Computed values

interstitial phosphorus just below the Co/Si-terminated (110) surface of CoSi2, 1.2 P atoms/nm², most stable site 2.15 to 4.3 Å deep / RPBE on rescaled rev-vdW-DF2 geometries (remark: the same calculation in rev-vdW-DF2 missed its lab check on pure metals) / reaction energy ΔE for PH3(g) → absorbed P + 3/2 H2(g) (ΔE < 0 exothermic) 2.54 eV / ΔE vs. P(ads) 3.22 eV